Calculated properties

r2SCAN+rVV10 run on GaN(10-10) terminated with one F per top Ga and one H per top N, after adsorption of 6.1 HF per nm², in-plane supercell area: 0.99 nm2 (remark: a rebuilt layer, which a real surface needn't reach) finished: n_bb,broken per simulation cell = 6
LAK on r2SCAN geometries run on amorphous In-Ga oxide (In:Ga = 3:1), O atom (bonded to 4 In; 3.58 Å from the defect) at an O vacancy holding two H (charge +2; as one H on metal and a hydroxyl; the missing O was bonded to 4 In; nearest metals In at 2.2 Å, In at 2.2 Å, In at 2.2 Å, In at 2.7 Å and In at 3.8 Å) (remark: such values missed their lab check; a learned potential made the glass) finished: ¹⁷O quadrupole coupling C_Q (eQV_zz/h) = -0.91 MHz